DFT results

DFT (r2SCAN) predicts that Sc3Zn3Al2 (space group Cmcm, #63) has a ħω_p of 3.06 eV, an rms electron group velocity at E_F of 3.21 ×10⁵ m/s, a bulk resistivity × electron mean free path of 18.4 ×10⁻¹⁶ Ω m², a plasma frequency along the direction where it is lowest of 2.83 eV, a largest principal value of ω_p of 3.34 eV and a best-axis ρλ of 15.2 ×10⁻¹⁶ Ω m².
DFT (r2SCAN) gives Sr2Pt6AlB (space group R-3m, #166) a ħω_p of 3.63 eV, an rms electron group velocity at E_F of 5.43 ×10⁵ m/s, a bulk resistivity × electron mean free path of 21.2 ×10⁻¹⁶ Ω m², a plasma frequency along the direction where it is lowest of 2.69 eV, a largest principal value of ω_p of 4.02 eV and a best-axis ρλ of 18.1 ×10⁻¹⁶ Ω m².
DFT (r2SCAN) gives YHfGa6 (space group P4/mmm) a ħω_p of 5.80 eV, an rms electron group velocity at E_F of 9.07 ×10⁵ m/s, a bulk resistivity × electron mean free path of 14.6 ×10⁻¹⁶ Ω m², a plasma frequency along the direction where it is lowest of 5.73 eV, a largest principal value of ω_p of 5.94 eV and a best-axis ρλ of 14.2 ×10⁻¹⁶ Ω m².
DFT (r2SCAN) predicts that Ta2Ru5As (space group Pbam) has a ħω_p of 2.53 eV, an rms electron group velocity at E_F of 3.28 ×10⁵ m/s, a bulk resistivity × electron mean free path of 26.4 ×10⁻¹⁶ Ω m², a plasma frequency along the direction where it is lowest of 2.19 eV, a largest principal value of ω_p of 2.82 eV and a best-axis ρλ of 22.1 ×10⁻¹⁶ Ω m².